GaAs (F-43m) with O on 3.7% of the As sites (8.1×10²⁰ cm⁻³), periodic array of neutral dopants, at the undoped r2SCAN lattice, site symmetry -43m by r²SCAN (remark: not checked against measurements) → mean NN distance dNN of O 2.184 Å, off-site displacement of the oxygen atom 0.00 Å, mean NN distance dNN of the replaced atom (undoped host) 2.454 Å
InP (F-43m) with O on 3.12% of the P sites (6.1×10²⁰ cm⁻³), periodic array of neutral dopants, at the undoped r2SCAN+rVV10 lattice, site symmetry -43m by r²SCAN (remark: not checked against measurements) → mean NN distance dNN of O 2.304 Å, off-site displacement of the oxygen atom 0.00 Å, mean NN distance dNN of the replaced atom (undoped host) 2.549 Å